Calculated properties

When the etch step (*Ge)2(*GeI)GeI + HCl(g) → (*Ge)2GeICl + *GeHI (HCl breaking the Ge-Ge dimer bond) on I/Ge(100)-(2×1) with I-Ge-Ge-I dimers (supercell cross-section 1.28 nm²) is calculated with transition-state theory on RPBE//r2SCAN+rVV10 (remark: r2SCAN+rVV10 missed its lab check on barriers), the log10 of the reaction rate per free site in s⁻¹ from the gas phase at 1 Torr and 25 °C is -43.7, the log10 of the reaction rate per free site in s⁻¹ from the gas phase at 1 Torr and 250 °C is -23.8 and the log10 of the reaction rate per free site in s⁻¹ from the gas phase at 1 Torr and 600 °C is -13.1.

We ran transition-state theory on r2SCAN+rVV10 on the etch step (*O)2SiF2 + H2O(g) → (*O)SiF2(OH) + *OH (H2O breaking the Si-O back bond; once the site has reacted with 1 HF) on amorphous SiO₂ surface with 4.1 fluorine atoms per square nanometer (site: Si, initial bonds: F 1.56 Å, F 1.57 Å, O 1.60 Å, O 1.60 Å, bond broken: 1.60 Å, cell area: 1.45 nm²) (remark: this method missed its lab check on barriers; one patch of a glass that a learned potential made; one site of one small amorphous model; the surface is metastable, as it has a lower form) and found that its log10 of the reaction rate per free site in s⁻¹ from the gas phase at 1 Torr and 25 °C is -8.5, its log10 of the reaction rate per free site in s⁻¹ from the gas phase at 1 Torr and 250 °C is -4.0, its log10 of the reaction rate per free site in s⁻¹ from the gas phase at 1 Torr and 600 °C is -1.5, its log base 10 of the per-second reaction rate constant of the adsorbed species at 25 °C is -5.3, its log base 10 of the per-second reaction rate constant of the adsorbed species at 250 °C is 2.1 and its log base 10 of the per-second reaction rate constant of the adsorbed species at 600 °C is 6.1.